gaseous CBrI2, name: bromodiiodomethyl radical by CCSD(T)//ωB97X-D3(BJ) => adiabatic IE 7.57 eV
a-InGaZnO (In:Ga:Zn = 4:1:1), O atom (neighbours Zn at 1.94 Å (which has 4 O), Zn at 1.95 Å (4 O), In at 2.02 Å (3 O); 2.99 Å from the defect) at an O vacancy holding one H (charge -1; as H on metal; the missing O was bonded to 3 In and 1 Ga; nearest metals In at 2.2 Å, In at 2.2 Å, Ga at 2.6 Å, In at 2.9 Å and In at 3.0 Å) by DFT (r2SCAN) (remark: not checked against measurements; a learned potential made the glass; metals trap two of the electrons, and in HSE06 such forms are almost never as stable as charge +1; includes a lasting rearrangement of the glass; without the cell's charged background, about 0.2 eV higher per unit of positive charge; with the core hole its sign may differ) => initial-state O 1s core-level binding energy shift relative to the O average in the defect-free film -0.53 eV, defect-induced initial-state shift in the O 1s binding energy of the same atom -0.74 eV
SiO2(101) (α-cristobalite, single SiOH: 4.9 nm⁻²), surface O atom (bonded to H and Si, and to Al of the adsorbate; donating an H bond to Cl; 0.2 Å above the adsorbate-free surface's top heavy atom; one of 2 alike) beside reacted Al2Cl6 (split into 2 × AlCl3 (on O)), θ = 0.61 nm⁻² by HSE06 ΔSCF on r2SCAN+rVV10 geometries (remark: its lab check passed, but had no case like this; other products may be lower) => O 1s core-electron binding energy (CEBE) from the adsorbate-free substrate's vacuum level on a scale anchored to one measured line 539.57 eV, O 1s chemical shift referenced to the substrate's own O 1s line 1.62 eV
HCl/Mo(110) by optB88-vdW//rev-vdW-DF2 (remark: the same calculation in rev-vdW-DF2 missed its lab check on binding energies; some starts fell apart, so it may be short-lived) => free energy of adsorption with harmonic vibrational contributions at 200 °C and 10 Pa 0.59 eV, free energy of adsorption with harmonic vibrational contributions at 300 °C and 10 Pa 0.78 eV, free energy of adsorption with harmonic vibrational contributions at 400 °C and 10 Pa 0.97 eV
H2PO4⁻-induced splitting of the Si–N bond of the water-solvated silicon nitride cluster Si(NHSiH3)2F-NHSiH3, 3 additional explicit water molecules, 1 M etchant, associative mechanism by r2SCAN-D4/SMD//B3LYP-D4 (remark: this method missed its lab check) => ΔGPC relative to isolated reactants (T = 25 °C) -16.0 kJ mol⁻¹
(0001) face of ruthenium with 25% of its hcp hollows filled by oxygen in a 2×2 superstructure, surface Ru atom (bonded to H and 9 Ru; 1.2 Å below the adsorbate-free surface's top heavy atom) beside intact adsorbed C2H6, θ = 0.99 nm⁻² by r2SCAN on r2SCAN+rVV10 geometries => Q_Bader of Ru (ground state) 0.03 e, net Bader charge of the core-ionized ruthenium atom, core-hole charge included -0.25 e
chlorinated m-HfO2(-111) with 2.3 terminal and 6.9 bridging Cl per nm², etch step *HfCl3 + *O + HF(g) + H2O(g) → *HfCl3-F + *O-H + H2O(g) (HF splitting its H-F bond over HfCl3 and O, with H2O as the proton's relay), in-plane supercell area: 1.31 nm2 by r2SCAN+rVV10 (remark: includes the strain of a crowded layer; the saddle covers only a later part of the step) => net Bader charge on the reacting Hf atom at the saddle point 2.69 e, net Bader charge on the reacting F atom at the saddle point -0.74 e
pristine NiSi(010) in the Pnma setting with b as the smallest lattice parameter, surface Si atom (bonded to H, 4 Ni and Si; 0.1 Å above the adsorbate-free surface's top heavy atom) beside reacted H2S (split into SH (on Si) and H (on Si)), θ = 0.89 nm⁻² by r2SCAN+rVV10 (remark: the thin slab distorts; the surface is metastable, as it has a lower form; other products may be lower) => silicon–hydrogen bond length 1.50 Å, shortest Si-Ni bond distance 2.27 Å, longest Si–Ni bond length 2.45 Å, silicon–silicon bond length 2.48 Å
otherwise hydrogen-covered (0001) face of 4H-SiC with bilayer steps, reaction PH3(g) → PH2* + H* (dissociative adsorption; PH2 goes to the Si atom and H to the C atom) at an atom of a step's edge and the lower terrace's nearest (bare C and bare Si), 2.62 nm² simulation cell by r2SCAN+rVV10 (remark: not checked against measurements) => adsorption energy of the reactant before it reacts (negative values mean binding) -1.44 eV, reaction energy with the separated reactants as the zero of energy, to the product -3.53 eV
hydrogen adatom on amorphous InGaZnO4 with a surface OH density of 6.9 per nm², θ = 0.86 nm⁻² by r2SCAN+rVV10 (remark: not checked against measurements; a self-trapped state could be lower; the gap nearly closes, so it's sensitive to the cell and method; one small patch, and a learned potential made the glass; the surface is metastable, as it has a lower form; a bond of the surface opens) => ΔE_ads (negative means binding) -2.50 eV, adsorption energy per half H2 molecule consumed, free H2 as reference -0.16 eV
amorphous In-Zn-O with In:Zn = 5:1, In atom (bonded to 5 O; 3.15 Å from the defect) at an O vacancy holding one H (charge -1; as H on metal; the missing O was bonded to 3 In; nearest metals In at 1.9 Å, In at 2.0 Å, In at 2.4 Å, In at 2.7 Å and Zn at 4.0 Å) by LAK on r2SCAN geometries (remark: such values missed their lab check, which had only other elements; a learned potential made the glass; the structure isn't a minimum in HSE06; it may ionize in a larger cell; metals trap two of the electrons, and in HSE06 such forms are almost never as stable as charge +1) => ¹¹⁵In quadrupolar coupling constant C_Q 309 MHz
sapphire (aluminum(III) oxide), Y_Al defect by hybrid DFT (HSE06) => PL FWHM (300 K, electron capture, initial charge +1) 0.89 eV
Rh2Si in Pnma, r2SCAN structure, axes b < a < c by LAK + Boltzmann transport with a constant relaxation time (remark: the same calculation in r2SCAN missed its lab check on Hall coefficients for a constant mean free path) => normal Hall coefficient at 295 K (low field along a, negative for n-type conduction) 0.678 ×10⁻¹⁰ m³/C, ordinary Hall coefficient for B ∥ b and ωcτ ≪ 1 at 295 K (RH < 0 for electrons) -2.59 ×10⁻¹⁰ m³/C, ordinary Hall coefficient R0 in the low-field limit (T = 295 K, H ∥ c, negative for electrons) -2.92 ×10⁻¹⁰ m³/C, ordinary Hall coefficient R0 in the weak-field limit at 295 K, averaged over directions (negative for electron-like carriers) -1.61 ×10⁻¹⁰ m³/C
gas-phase reaction W(NEtMe)6 → WH(NEtMe)5 + MeN=CHMe by ωB97M(2)//PBE0-D3(BJ) (remark: not checked against measurements) => enthalpy of activation at 298 K (one step) 253.4 kJ mol⁻¹
polar orthorhombic (Pca21) Hf0.5Zr0.5O2 with Ga on 6.25% of the cation sites and compensating vacancies on 1.56% of the O sites, (001) film at -1% biaxial strain, one quasi-random Hf15Zr15Ga2O63 cell, single domain, axis 1 the long one and 3 along the polarization as counted from fluorite by r2SCAN+rVV10 (remark: not checked against measurements) => elastic stiffness C11 381 GPa, elastic stiffness C22 403 GPa, elastic stiffness C33 414 GPa, elastic stiffness C23 143 GPa, elastic stiffness C13 116 GPa, elastic stiffness C12 165 GPa
dimerized Si(100)-(2×1) surface saturated with one H atom per dimer atom, reaction Si-H* + Ru(cymene)(chd) → Si-Ru(chd)(cymene·H)* (Ru(cymene)(chd) = (1,3-cyclohexadiene)(p-cymene)ruthenium), 1.18 nm² periodic slab model by HSE06-D3(BJ)//r2SCAN+rVV10 (remark: r2SCAN+rVV10 missed its lab check on barriers; a higher saddle may lie on the way; a lower path may exist; crowded by its periodic images) => Ea from the adsorbed state 1.10 eV
zinc-blende gallium monophosphide in F-43m, cubic, V_P defect, charge -2, spin 1/2, about C2 symmetry, nucleus: Ga with 4 P at 2.37 to 2.39 Å, 4.26 Å from the atom with the most spin, mean of 2 alike by hybrid DFT (HSE06) (remark: this charge is never the stable one) => Voronoi spin population of the atom 0.029 electrons, PAW-sphere s spin population of the atom 0.011 electrons, net p-electron spin within the atom's projector augmented-wave sphere 0.012 electrons, d contribution to the site's PAW-sphere spin magnetisation 0.002 electrons
AlFI2* on Al-terminated Al3Ti(110) by detailed balance with unit sticking on rev-vdW-DF2 (remark: this method missed its lab check on binding energies) => common logarithm of the desorption rate coefficient k_des in s⁻¹ at 200 °C -7.2, common logarithm of the desorption rate coefficient k_des in s⁻¹ at 300 °C -3.0, common logarithm of the desorption rate coefficient k_des in s⁻¹ at 400 °C 0.0
slab model of the orthorhombic Pca21 Hf0.5Zr0.5O2 (111) surface (free-standing, 5 cation layers), polar axis along c, alternating Hf and Zr planes, 1 H2O adsorbed per 45 Å² surface cell on each side by r2SCAN+rVV10 (remark: not checked against measurements) => avg. O bond length (O CN = 2, positive polar face) 2.06 Å, mean Bader partial charge on oxygen atoms bridging 2 cations at the face toward which the polarization points -1.31 e, avg. O bond length (O CN = 3, positive polar face) 2.12 Å, mean Bader partial charge on oxygen atoms bridging 3 cations at the face toward which the polarization points -1.32 e, avg. O bond length (O CN = 4, positive polar face) 2.17 Å, mean Bader partial charge on oxygen atoms bridging 4 cations at the face toward which the polarization points -1.35 e
vacancy of Se beside a vacancy of Se in free-standing monolayer PdSe2 (pentagonal) by rev-vdW-DF2 (remark: such values missed their lab check) => (-/2-) double acceptor level above the valence band 2.06 eV, (-/2-) double acceptor level below the conduction band -0.67 eV, (-1/-2) charge transition level relative to the vacuum level -3.53 eV
rearranged, fluorinated (110) surface of rutile TiO2 with terminal and bridging fluorine, after adsorbing 3.5 molecules of HF per square nanometer, removal of one surface atom as TiF4(g), in-plane supercell area: 1.15 nm2 by RPBE//r2SCAN+rVV10 (remark: not checked against measurements; a rebuilt layer, which a real surface needn't reach; an upper bound; sensitive to the slab's thickness) => E_removal (easiest site found, any ligands from the surface) 0.10 eV
P42/nmc-phase HfO2 whose cation sites are 6.25% Mg and whose O sites are 3.12% vacant, the vacancies compensating the dopant, εxx = εyy = 0% referred to the polar phase's (001) plane, this phase's own lowest-energy orientation, one SQS realization, Hf30Mg2O62 by r2SCAN+rVV10 (remark: the tetragonal cell is distorted, and is tetragonal only on average) => effective coordination number of Mg 4.9, average bond length lav of Mg 2.047 Å, effective coordination number of Hf 6.6, average bond length lav of Hf 2.130 Å, effective coordination number of O 3.4, average bond length lav of O 2.127 Å
few-layer MoSe2 (N = 3) in the AbA BaB AbA configuration, stacking order: bottom → top, anions: uppercase by r2SCAN+rVV10 (remark: not checked against measurements) => layer-layer binding energy per vdW interface 21.98 meV/Å^2, electrostatic potential jump from the vacuum below to the vacuum above 0.0 mV, 2D polarization Pz (+z upward, normal to the layers) 0.000 pC/m
atomic C adlayer on Al-terminated Al3Ta(110), periodic surface cell of 1.4 square nanometres by optB88-vdW//rev-vdW-DF2 (remark: not checked against measurements) => E_f per adsorbate at 0.7 nm⁻² (average, referenced to CH4(g) and H2(g)) 2.51 eV
first transition state in the aqueous cleavage of the Si-Si bond of Si(GeH3)(SiH3)(OH)-SiH3 (a cluster model of SiGe) by F⁻, 3 further explicit waters, etchant at 1 mol/L, associative path; at this point: Si-F forms by ωB97M-V/SMD//B3LYP-D4 => bond order (Wiberg) of the Si–Si linkage to the departing fragment 0.94, IAO atomic charge at the Si centre 0.65 e, partial charge on the leaving silicon from intrinsic atomic orbital analysis 0.36 e, Wiberg index of the developing Si···F bond 0.16
bare Mo(110) versus amorphous Si3N4 with 4.3 NH2 and 4.3 NH per nm², initial uptake of bis(tert-butylimido)bis(dimethylamido)molybdenum after the inhibitor bis(dimethylamino)dimethylsilane (100 Pa; a layer with a one-molecule gap in each cell wherever it stays), precursor at 10 Pa by transition-state theory on optB88-vdW//r2SCAN+rVV10 (no better than guessing on published processes) (remark: r2SCAN+rVV10 missed its lab check on sticking probabilities; first steps on ideal surfaces, not a film's selectivity; one patch of a glass that a learned potential made; the limits are for a further step that takes 1 s or no time; the slab has a lower form; this approach missed its lab check on selectivity; uptake on Mo(110) is rough) => minimum log10 ratio of the uptake rate on Mo(110) to that on Si3N4 at 250 °C -0.2, minimum log10 ratio of the uptake rate on Mo(110) to that on Si3N4 at 350 °C -2.4, log10(uptake rate on Mo(110) / uptake rate on Si3N4) at 250 °C, upper limit 4.0, log10(uptake rate on Mo(110) / uptake rate on Si3N4) at 350 °C, upper limit 4.7
[Mn(H2O)6]²⁺ + C3H4N2 ⇌ [Mn(C3H4N2)(H2O)5]²⁺ + H2O in water, ligand, in any protonation state: imidazole by PBE0-D3(BJ)/SMD//B3LYP-D4 with 12 explicit outer waters (remark: the same calculation in ωB97M-V/SMD missed its lab check; the method's mean absolute error on like measurements is 2.2 log units) => log K for binding at 25 °C 2.2
(CH3)2NNH2* → N(CH3)2* + NH2* on Ir(111) precovered with 9.7 F atoms/nm², periodic surface cell of 1.03 square nanometres by r2SCAN+rVV10//rev-vdW-DF2 (remark: the same calculation in rev-vdW-DF2 missed its lab check on clean surfaces' barriers; the barrier may be too low, as DFT didn't follow the whole path) => transition-state energy relative to the adsorbed reactant 0.91 eV, reverse reaction barrier with respect to separately adsorbed products 1.44 eV, transition-state energy relative to that on the clean surface, both referenced to the gas phase -1.44 eV
a-Al2O3/a-InGa3Zn2O8 interface with a nearby oxygen vacancy, 2.0 Å into the amorphous Al2O3 from interface 1, total charge +1, reaction: H in the O vacancy → the vacancy + H on a nearby anion by hybrid DFT (HSE06) (remark: one path at one site in one model; the products have a lower arrangement; not checked against measurements) => reverse energy barrier 0.95 eV, ΔE_rxn 1.44 eV
gas-phase reaction Hf(OMe)4 + HF → HfF(OMe)3 + MeOH by r2SCAN-D4//PBE0-D3(BJ) (remark: not checked against measurements; the saddle lies below the separated products; the reactants first form a complex; the barrier from the reactants' complex may be much higher) => Δ‡H (one step, 298 K, from separated reactants) -52.0 kJ mol⁻¹
isolated neutral Pt–Pb atom pair, lowest-energy state found, with respect to the isolated atoms by scalar-relativistic MP2 (remark: not checked against measurements) => interatomic potential at 0.45 Å 8296.0 eV, interatomic potential at 0.9 Å 618.2 eV, interatomic potential at 1 Å 388.7 eV, interatomic potential at 1.1 Å 248.9 eV
gaseous Co(NH2NH)(CO)3 by ωB97M-V//ωB97X-D3(BJ) => relative energy of the triplet state (singlet taken as zero) 24.8 kJ mol⁻¹